First-principles data

When an unsupported 1.86-nm-thick nanosheet with (111) faces, made of copper [Fm3̄m, No. 225] (9 atomic layers thick, top surface covered by an ordered nitrogen overlayer at 9 atoms nm⁻²) is calculated with PBEsol on rescaled r²SCAN geometries (remark: not checked against measurements), the adsorption energy per N atom relative to ½ N₂ (negative = bound, no ZPE) is 1.76 eV. When an As-on-B substitution in zinc blende boron phosphide (electrically neutral) is calculated with HSE (remark: rough, as its electronic state depends on the k-points; the force constants are rough), the spring constant along the As–P axis for each of the 4 nearest P atoms is 10.3 eV/Å². We ran ωB97M-V/SMD//B3LYP-D4 on the aqueous cleavage of the Si-Si bond of SiH2(SiH3)-SiH3 (a cluster model of silicon) by water (helped by ethylenediamine) (3 further explicit waters, etchant at 1 mol/L, associative path) (remark: this method missed its lab check) and found that its ΔG of the reactant complex vs. separated reactants (25 °C) is 23.1 kJ mol⁻¹, its G(TS1) − G(separated reactants) for Si–O bond formation with H transfer at 25 °C is 70.4 kJ mol⁻¹, its free energy of intermediate 1 (adduct) at 25 °C with respect to the separated reactants is 59.8 kJ mol⁻¹, its relative Gibbs energy of TS2 (Si-Si cleavage, 25 °C, separated reactants = 0) is 71.6 kJ mol⁻¹, its Gibbs free energy of the second intermediate (bond cleaved, new group on the central atom) relative to the separated reactants at 25 °C is 62.6 kJ mol⁻¹ and its INT3 free energy at 25 °C referenced to infinitely separated reactants (after bond scission, with a new group on the reaction center) is 63.9 kJ mol⁻¹. We ran HSE on a Si atom (bonded to 1 O at 1.64 Å, 2 Si at 2.31 to 2.33 Å and 1 Ge at 2.37 Å; 2.4 Å into the Si0.5Ge0.5 from the interface) in a stack of SiO₂ on the (001) surface of Si₀.₅Ge₀.₅ constrained in plane to the silicon lattice (remark: one small model of the interface; the alloy is an ordered stand-in) and found that its q_Si (IAO, ground state) is 0.49 e.